First-principles data

crystal	space group	case	theory	remark	result
AlInGa6Te4Se4	P1	-	rev-vdW-DF2	doubtful: the gap is so narrow that the bands may be inverted	hole mass (harmonic mean over directions) 0.173 m_e
GaCl	C2/m	-	r2SCAN+D4	-	hole mass (harmonic mean over directions) 0.161 m_e
Sn2PtS6	C2/m	sheet, number of layers: 2	r2SCAN+rVV10	-	hole mass (harmonic mean over directions) 0.505 m_e
InSb3S6	Cmc2_1	sheet, 1-layer-thick film	TASK	-	hole mass (harmonic mean over directions) 1.316 m_e
ordered WS1.4Se0.6	Cm	sheet, 1-layer-thick film	r2SCAN+D3(BJ)	-	hole mass (harmonic mean over directions) 0.409 m_e
In2Ga3P4As	Cm	-	MS-PBEl	-	hole mass (harmonic mean over directions) 0.190 m_e
Zn2Cd3SeTe4	P1	-	DFT-r2SCAN	-	hole mass (harmonic mean over directions) 0.235 m_e
CoAsO4	C2/m	-	DFT-r2SCAN	doubtful	hole mass (harmonic mean over directions) 4.339 m_e
ordered GaTe0.5Se0.5	Pnma	sheet, 1-layer-thick film	PBEsol+D3	-	hole mass (harmonic mean over directions) 3.306 m_e
Sr2Te5Se	Cmm2	-	r2SCAN+rVV10	-	hole mass (harmonic mean over directions) 0.892 m_e; median energy of the optical transitions 3.017 eV; energy of mixing from SrTe3 and SrSe3 in the P-421m structure 33.81 meV/atom
Pd2GeO6	C2/m	sheet, number of layers: 2	r2SCAN+D3(BJ)-ATM	-	hole mass (harmonic mean over directions) 2.700 m_e
Mg2CdZnO4	Cm	-	HISS	doubtful	hole mass (harmonic mean over directions) 1.130 m_e
Ba6SiGeO2	I-42m	-	DFT-r2SCAN	doubtful: the gap is so narrow that the bands may be inverted	hole mass (harmonic mean over directions) 0.210 m_e
BaSiTe3	P-1	-	DFT-r2SCAN	doubtful	hole mass (harmonic mean over directions) 1.047 m_e
PbSn3SeS3	Cm	-	r2SCAN+rVV10	-	hole mass (harmonic mean over directions) 0.180 m_e; energy of mixing from PbSn3S4 and PbSn3Se4 in the Pm structure 3.234 meV/atom
SiSe2	P-4m2	sheet, number of layers: 2	rSCAN	-	hole mass (harmonic mean over directions) 0.521 m_e